Simulation summary

Ta2GaC [R3m]; PET-MAD-S 1.6 (machine-learned potential); elastic stiffness coefficient c44 116.2 GPa; isotropic Poisson ratio (VRH) 0.258; longitudinal sound velocity v_l (polycrystalline) 4.806 km/s; polycrystalline transverse sound velocity 2.746 km/s; θ_D from elastic constants 376.1 K